Calculated properties

Calculations on RuAl (CsCl prototype), Σ3 (112)[1-10] symmetric tilt GB, C interstitial (Γ = 1/0.87 atoms/nm²) with GGA-PBEsol (remark: not checked against measurements) yield a segregation energy at the most stable site, relative to an interstitial site in bulk RuAl (negative = favourable) of -1.39 eV.